DFT results

With r2SCAN + transition-state theory with r2SCAN vibrations, we obtain for Ru2Si (space group Pnma) (0.2 at% Ru above stoichiometry) (remark: this method missed its lab check on diffusion in compounds; a lower path may exist) an activation energy for net-transport (not tracer) diffusion of Ru along the a axis at 300 °C of 3.59 eV, a log₁₀ of the a-axis Ru diffusivity for net mass transport (not the tracer diffusivity) in cm²/s at 100 °C of -48.4, a log₁₀ of the a-axis Ru diffusivity for net mass transport (not the tracer diffusivity) in cm²/s at 300 °C of -31.5, a log₁₀ of the a-axis Ru diffusivity for net mass transport (not the tracer diffusivity) in cm²/s at 400 °C of -26.8, a D0 of Ru along the a axis for net transport (not tracer diffusion) of 1 cm²/s and a Va of D_Ru parallel to the a-axis (net-transport diffusivity, not tracer) of 1.01 atomic volumes.

With PBEsol + transition-state theory with r2SCAN vibrations, we obtain for Ru2Al3 (space group I4/mmm) (ideal stoichiometry) (remark: the same calculation in r2SCAN missed its lab check on diffusion in compounds; a lower path may exist; uses lower magnetic states in which it wasn't relaxed) an Ea of Ru net-transport diffusivity (not tracer) at 300 °C, ∥ c of 6.06 eV, a log₁₀ of the c-axis Ru diffusivity for net mass transport (not the tracer diffusivity) in cm²/s at 100 °C of -80.0, a log₁₀ of the c-axis Ru diffusivity for net mass transport (not the tracer diffusivity) in cm²/s at 300 °C of -51.6 and a log₁₀ of the c-axis Ru diffusivity for net mass transport (not the tracer diffusivity) in cm²/s at 400 °C of -43.6.